DFT results

r²SCAN+rVV10 predicts that K₈H₃Cl₄F (R3̄m) has a conduction-band density-of-states effective mass of 0.61 mₑ, a conduction-band effective DOS at room temperature of 1.2e+19 cm⁻³, an energy of the next conduction band above the lowest one of 0.19 eV, a hole effective mass of 23 mₑ, a valence-band density-of-states effective mass of 18 mₑ and an effective density of states in the valence band at room temperature of 2e+21 cm⁻³.
r²SCAN predicts that Ba2Ti2Fe2As4O (I4/mmm) has a DOS at EF of 0.38 per eV per atom.
r²SCAN gives Ba₈Ti₃Nb₄O₂₄ (P3m1) a bulk modulus of elasticity of 122 GPa.
r²SCAN predicts that Sc₂HfCu (P4/mmm) has a ρλ along the worst axis of 18.8 ×10⁻¹⁶ Ω m².
r²SCAN predicts that Mg₆InBi (P4/mmm) has a Mg–In nearest-neighbor distance of 3.11 angstrom, a nearest-neighbour Mg–Mg distance of 3.11 angstrom and a Mg–Bi nearest-neighbor distance of 3.18 angstrom.
r²SCAN predicts that YZnF₅ (C2/c) has a bulk-to-shear modulus ratio of 2.78, a speed of longitudinal sound waves of 5.95 km/s, a vt of 2.93 km/s, an average sound velocity of 3.29 km/s, a θ_Debye of 402 K and a minimum lattice thermal conductivity of 1.1 W/m·K.
r²SCAN gives PtZn₄ (I4/m) a R(450 nm) of 60 %, a R(550 nm) of 64 %, a R(633 nm) of 69 % and a R(650 nm) of 70 %.
r²SCAN predicts that Mg₇Au (Fm3̄m) has an absorptive part of the interband relative permittivity at 3 eV of 3.4 and an absorptive part of the interband relative permittivity at 5 eV of 1.4.
r²SCAN gives Ca6Mg5Zn (Cmmm) a V/N of 30 Å^3/atom.
r²SCAN predicts that Ca₂In₃Sn₃ (Pmmm) has a Ca 3d PDOS at EF (states/eV/Ca atom) of 0.35, an In 5s PDOS at EF (states/eV/In atom) of 0.12, an In 5p PDOS at EF (states/eV/In atom) of 0.34, a Sn 5s PDOS at EF (states/eV/Sn atom) of 0.084 and a Sn 5p PDOS at EF (states/eV/Sn atom) of 0.45.
r²SCAN gives CsRb₂PaO₄ (C2/m) a C44 of 23.2 GPa, a C55 of 18.0 GPa, a C66 of 18.7 GPa, a C15 of -2.5 GPa, a C25 of -5.5 GPa and a C35 of -20.9 GPa.
r²SCAN gives CaLaNi₂Ga₄ (Amm2) an absorptive part of the interband relative permittivity at 0.5 eV of 78, an absorptive part of the interband relative permittivity at 0.75 eV of 44, an absorptive part of the interband relative permittivity at 1 eV of 28, an absorptive part of the interband relative permittivity at 1.25 eV of 23, an absorptive part of the interband relative permittivity at 1.5 eV of 19 and an absorptive part of the interband relative permittivity at 2 eV of 14.
r²SCAN gives NbWSi (Pnma) a DOS at EF of 0.56 per eV per atom.
r²SCAN predicts that AmSb₃O₉ (Cmcm) has an Am 6d PDOS per atom integrated over occupied states of 1.0, an occupied Am 6d band centre relative to the VBM of -3.85 eV, an Am 5f PDOS per atom integrated over occupied states of 6.2, an occupied Am 5f band centre relative to the VBM of -0.42 eV, a Sb 5s PDOS per atom integrated over occupied states of 0.7 and an occupied Sb 5s band centre relative to the VBM of -9.14 eV.
r²SCAN gives Mg₂Ni₃Rh (P6₃/mmc) a bare intraband plasma frequency ħω_p of 3.82 eV, a smallest eigenvalue of the unscreened plasma frequency tensor of 2.50 eV, a lowest-energy plasmon of 8.60 eV, a negative of the ratio of the real to the imaginary part of the permittivity at 633 nm of 0.26, a solar absorptance of an opaque sample of 35 % and a visible light transmittance of a 10 nm film of 21 %.
r²SCAN+rVV10 predicts that CsAlTe₃ (P2₁/c) has an Al–Te nearest-neighbor distance of 2.61 angstrom and a Cs–Te nearest-neighbor distance of 3.84 angstrom.
r²SCAN gives Y₂Au₅F₂₁ (P2/c) a VB1–VB2 splitting of 0.00 eV.
r²SCAN gives SrMgZn₂Ga₂ (P3̄m1) an absorptive part of the interband relative permittivity at 3 eV of 13 and an absorptive part of the interband relative permittivity at 5 eV of 5.5.
r²SCAN gives Sc₄MnRu₃ (I4/mmm) a C11 of 201 GPa, a C12 of 107 GPa, a C13 of 81.7 GPa, a C33 of 201 GPa, a C44 of 54.8 GPa and a C66 of 71.6 GPa.
r²SCAN gives MgIn14Bi (Amm2) a nearest-neighbour In–In distance of 3.12 angstrom, an In–Bi nearest-neighbor distance of 3.19 angstrom and a Mg–Bi nearest-neighbor distance of 3.23 angstrom.
r²SCAN+rVV10 predicts that Rb₃SF (P4/mbm) has a theoretical band gap Eg of 2.8 eV.
r²SCAN+rVV10 predicts that WMo2Te2Se4 (P3m1) has a W 5d PDOS per atom integrated over occupied states of 5.0, an occupied W 5d band centre relative to the VBM of -3.33 eV, a Mo 4d PDOS per atom integrated over occupied states of 5.4, an occupied Mo 4d band centre relative to the VBM of -2.76 eV, a Te 5s PDOS per atom integrated over occupied states of 1.8 and an occupied Te 5s band centre relative to the VBM of -11.32 eV.
r²SCAN+U gives CaMnFeF₆ (P4₂nm) a Mn magnetic moment of 4.25 Bohr magnetons and a Fe magnetic moment of -3.48 Bohr magnetons.
r²SCAN+rVV10 gives SrCuMnTe₃ (Cmcm) an electronic density of states N(EF) with SO coupling of 0.42 per eV per atom.